Computed values

Formula	Symmetry	System	Method	Remark	Result
CH2C* + O* -> CHC* + OH* on Ru (0001)	-	-	r2SCAN+rVV10//rev-vdW-DF2	the same calculation in rev-vdW-DF2 missed its lab check	activation barrier from reactants adsorbed at infinite separation 1.95 eV
amorphous In-Ga-Zn oxide (In:Ga:Zn = 1:3:2)	-	O atom (bonded to 2 Ga and 1 Zn; 2.78 Å from the defect) at an O vacancy (charge 0; the missing O was bonded to 3 Ga; nearest metals Ga at 1.4 Å, Ga at 1.6 Å, Ga at 3.3 Å, Zn at 3.3 Å and Zn at 3.3 Å)	HSE06 on r2SCAN geometries	such values missed their lab check; a learned potential made the glass; the sign means little, as η is near 1	¹⁷O QCC (C_Q) 4.90 MHz
Ca-Ti co-doped wurtzite AlN with 8.33% Ca and 8.33% Ti on the cation sites	-	(0001) layer biaxially strained by 0%, one Al40Ca4Ti4N48 quasirandom cell, no configurational averaging	r2SCAN+rVV10	-	crystallographic density 3.311 g/cm^3; effective polar phonon frequency perpendicular to the c axis 624 1/cm; effective polar phonon frequency along the c axis 547 1/cm
[Al(H2O)6]³⁺(aq) + Br⁻(aq) ⇌ [AlBr(H2O)5]²⁺(aq) + H2O	-	-	PBE0-D3(BJ)/SMD//B3LYP-D4 with 12 explicit outer waters	the same calculation in ωB97M-V/SMD missed its lab check; the method's mean absolute error on like measurements is 2.2 log units	log10 of the stability constant at 25 °C -6.9
Ta(CH3NCH2)(N(CH3)2) on the Si-termination of TaSi2(10-12)	-	-	r2SCAN+rVV10//rev-vdW-DF2	the same calculation in rev-vdW-DF2 missed its lab check	E_form using solid Ta and CH4, NH3 and H2 gases as references 2.26 eV
a free-standing (0001) film of 6 cation layers cut from wurtzite (P63mc) AlN	-	2×2 cell, with 4 × (Cl⁻ added on the positive face and H⁺ added on the negative face) per 33 Å² cell	PBEsol on r2SCAN+rVV10 geometries	not checked against measurements; unsure, as the film's gap is nearly or fully closed in r2SCAN+rVV10; sensitive to the arrangement of H	difference in vacuum energy level, positively poled face minus negatively poled face 4.70 eV
clean Cu(111)	-	ordered monolayer of the amine C10H6F17N (R-NH2 → RNH2*, R = 1H,1H,2H,2H-perfluorodecyl), surface density 2.6 molecules per nm², 1 in each cell	rev-vdW-DF2	this kind of calculation missed its lab check	ML thickness (top atom of uncoated substrate to top atom of film, leaving out H) 11.6 Å
MoCl adsorbate on the silicon-terminated (112) face of tetragonal-phase MoSi2	-	-	rev-vdW-DF2	-	total net Bader charge summed over the adsorbate atoms -0.02 e; work-function difference between the surface with and without the adsorbate, one adsorbate per 1.24 nm² 0.37 eV; highest-frequency harmonic mode of the adsorbate 379 1/cm
amorphous SiO2 with 4.1 OH/nm²	-	reaction [C2H2N3]* + Ru(tmm)(CO)3 → [C2H2N3]Ru(tmm)(CO)2* + CO (Ru(tmm)(CO)3 = tricarbonyl(trimethylenemethane)ruthenium) at a full inhibitor layer of 1,2,4-triazole (bound by triazole + OH* → C2H2N3* + H2O; 3.4 per nm²), less one molecule per cell,, A = 1.45 nm² per cell	rev-vdW-DF2//r2SCAN+rVV10	not checked against measurements; one patch of a glass that a learned potential made; the slab has a lower form	E(adsorbed products) − E(separated reactants) 0.43 eV; E(separated products) − E(separated reactants) 0.62 eV
isolated neutral Ag–Ba atom pair	-	most stable electronic state found within the spin-unrestricted approach	scalar-relativistic r2SCAN	-	S² expectation value at an internuclear distance of 0.8 Å 3.76; S² expectation value at an internuclear distance of 0.9 Å 0.76; S² expectation value at an internuclear distance of 1 Å 0.77; S² expectation value at an internuclear distance of 1.1 Å 0.77; S² expectation value at an internuclear distance of 1.2 Å 0.77; S² expectation value at an internuclear distance of 1.3 Å 0.77
GaAs	-	V_As, charge 0, spin 1/2, about Cs symmetry, nucleus: As with 4 Ga at 2.45 to 2.46 Å, 6.28 Å from the atom with the most spin, mean of 2 alike	HSE	this charge is never the stable one; rough, as it's sensitive to the k-mesh	C_Q(⁷⁵As) 7.17 MHz; η 0.40
cubic NiAl	Pm-3m	Ru dissolved, Δμ_i ≤ 0 and vacancy E_f ≥ 0 as the only bounds on the rich limits, no limits from other compounds	PBEsol on r2SCAN geometries	the same calculation in r2SCAN missed its lab check; this route is in doubt	equilibrium E_a for Al-vacancy-assisted diffusion from the ground-state site, Ni-rich 3.44 eV; Al-rich equilibrium activation enthalpy of diffusion via V_Al, with its most stable site as the zero of energy 6.79 eV
gas-phase dissociative electron attachment e⁻ + AlMe(O2CH) → Al(O2CH)⁻ (rearranged) + CH3	-	-	B2GP-PLYP-D3(BJ)//ωB97X-D3(BJ)	not checked against measurements	thermochemical onset at 0 K 1.72 eV
an isolated pair of neutral Nb and Ta atoms	-	lowest electronic state found, relative to the separate atoms	scalar-relativistic PBE0	not checked against measurements; lacks spin-orbit coupling, which matters here	interaction potential at an internuclear distance of 1.1 Å 126.8 eV; interaction potential at an internuclear distance of 1.2 Å 75.78 eV; interaction potential at an internuclear distance of 1.3 Å 44.29 eV; interaction potential at an internuclear distance of 1.4 Å 24.73 eV; interaction potential at an internuclear distance of 1.5 Å 12.74 eV; interaction potential at an internuclear distance of 1.6 Å 5.589 eV
M-phase (P21/c) Hf0.5Zr0.5O2 (111) film with 5 layers of metal ions and vacuum on both sides	-	interleaved Hf and Zr atomic planes, adsorbate-free	r2SCAN+rVV10	not checked against measurements	separation of cation layers 1 and 2 (layer 1 outermost, mean of the two faces) 2.817 Å; separation of cation layers 2 and 3 (layer 1 outermost, mean of the two faces) 2.830 Å
a regular Si-Si bond near the interface of SiO2 on Si(001) (model 3)	-	1.6 Å into the Si from interface 1, at a site bonded to 1 O + 3 Si, Fermi level at the VBM of Si	HISS	one site in one model; not checked against measurements	formation energy from the neutral site as built, charge +2 0.87 eV; formation energy from the neutral site as built, charge +1 0.88 eV; formation energy from the neutral site as built, charge 0 0.00 eV